Computed values

According to MACE-MPA-0 (machine-learned potential), Zn$_{2}$HgSe$_{2}$Te (Cm) has a max. Γ phonon freq. (computed cell) of 196.2 cm⁻¹. According to r2SCAN, tetragonal InGaAl2P4 (I-4) has a max. Γ phonon freq. (computed cell) of 448.2 cm⁻¹ and a mixing energy relative to InAlP$_{2}$ and GaAlP$_{2}$ in the I-42d structure of 8.260 meV/atom. At the MACE-MPA-0 (machine-learned potential) level, MnRu$_{2}$Sn (P4/mmm) shows a max. Γ phonon freq. (computed cell) of 254.2 cm⁻¹. According to PET-OMat-S (machine-learned potential), BaMnSO (P2$_{1}$/m) (+2% biaxial strain in the (010) plane, other dimensions held) has a max. Γ phonon freq. (computed cell) of 586.0 cm⁻¹, an elastic strain energy of 6.995 meV/atom and a mean in-plane normal stress in the tension-positive convention of 2.458 GPa. At the HSE06+D3 level, HgTeS$_{2}$ (C2/m) shows a max. Γ phonon freq. (computed cell) of 363.9 cm⁻¹. According to r2SCAN, AgMnInS3 (P1) (+2% biaxial strain in the (001) plane, other dimensions held) has a max. Γ phonon freq. (computed cell) of 325.5 cm⁻¹, a maximum spin magnetic moment on a single atom of 4.340 μB, an elastic strain energy of 7.239 meV/atom and a mean in-plane normal stress in the tension-positive convention of 2.378 GPa. At the r2SCAN level, In$_{5}$AgS$_{8}$ (F-43m) shows a max. Γ phonon freq. (computed cell) of 365.5 cm⁻¹. According to PBEsol, Au$_{2}$ZnCl$_{4}$ (I-42m) has a max. Γ phonon freq. (computed cell) of 287.3 cm⁻¹. According to PBEsol, KAgZn$_{3}$S$_{4}$ (Cm) has a max. Γ phonon freq. (computed cell) of 344.1 cm⁻¹. According to HSE06+D3(BJ), H2InBr5 (P1) has a max. Γ phonon freq. (computed cell) of 2438 cm⁻¹. According to PET-OMAD-S (machine-learned potential), ScHf$_{5}$ (P-62m) has a max. Γ phonon freq. (computed cell) of 199.6 cm⁻¹. At the SevenNet-0 (machine-learned potential) level, V$_{6}$Mo$_{3}$Mn$_{2}$Cr (Cmmm) shows a max. Γ phonon freq. (computed cell) of 260.5 cm⁻¹ and a mixing energy relative to V$_{2}$MoCr and V$_{2}$MoMn in the P4/mmm structure of -2.672 meV/atom. At the r2SCAN level, Bi2O2S (Pnnm) (at 12 GPa) shows a max. Γ phonon freq. (computed cell) of 584.8 cm⁻¹. At the r2SCAN level, Ba$_{4}$Zn$_{2}$AsP$_{3}$ (Cm) shows a max. Γ phonon freq. (computed cell) of 268.2 cm⁻¹ and a mixing energy relative to Ba$_{2}$ZnAs$_{2}$ and Ba$_{2}$ZnP$_{2}$ in the Ibam structure of 1.599 meV/atom. At the rVV10 level, monoclinic As4SOSe4 (Cm, #8) shows a max. Γ phonon freq. (computed cell) of 575.4 cm⁻¹. According to HSE06, In$_{5}$GaAl$_{2}$O$_{12}$ (P1) has a max. Γ phonon freq. (computed cell) of 718.1 cm⁻¹ and a mixing energy relative to In$_{3}$AlO$_{6}$ and Ga$_{3}$AlO$_{6}$ in the R-3 structure of 14.93 meV/atom.